## monoclinic C3SSe2Y6 (C2/m), +1% biaxial strain in the (001) plane
r²SCAN results
remark: without LO-TO splitting
highest phonon wavenumber at q = 0 (without LO–TO splitting): 451 1/cm

## orthorhombic Cu2V (Cmcm)
PBEsol results
mean atomic volume: 11.9 A^3/atom

## tetragonal ordered In0.5Ga0.25Al0.25S (I-4)
r²SCAN results
heat of formation: -0.76 eV atom⁻¹

## Pd4Mg3Al (I4/mmm)
r²SCAN results
electronic density of states near the Fermi level (within about 0.2 eV): 0.390 states/eV per atom